Calculated properties

Calculations on rhombohedral LiFeHf2O6 in R3, no. 146 (using the LiFeTi2O6 cell parameters) with HSE06 hybrid DFT (remark: doubtful: the result may have an error that comes from the set-up or the analysis) yield a mean radius of the first coordination shell around the hafnium site of 2.020 angstrom.